Calculated properties

Within PBE, ScBN₂ (Pna2₁, #33) is found to have an E_form of -1.14 eV/atom.

Within r2SCAN, the strontium titanium niobium oxide Sr₂TiNbO₆ (P4/mmm, #123) (remark: doubtful: it includes the strain energy of another functional's geometry) is found to have an E_form of -3.33 eV/atom.

ZrTiGe2 (Pmmn) was studied in PBE (remark: doubtful: it includes the strain energy of another functional's geometry), where its E_form equals -0.53 eV/atom.

the tin germanide SnGe (P6₃/mmc, #194) was studied in PBEsol, where its E_form equals 0.16 eV/atom.

beta-GaAlO₃ (C2/m, #12) was studied in WC (remark: doubtful: it includes the strain energy of another functional's geometry), where its E_form equals -2.45 eV/atom.

the rubidium nickel iron arsenide RbNiFeAs₂ (I4̄m2, #119) was studied in PBE, where its E_form equals -0.36 eV/atom.

Within r2SCAN, the vanadium manganese boride VMnB₄ (Pmmm, #47) (remark: doubtful: it includes the strain energy of another functional's geometry) is found to have an E_form of -0.49 eV/atom.

Within LDA, the indium scandium aluminum sulfide InSc₂AlS₆ (R3, #146) (remark: doubtful: it includes the strain energy of another functional's geometry) is found to have an E_form of -1.51 eV/atom.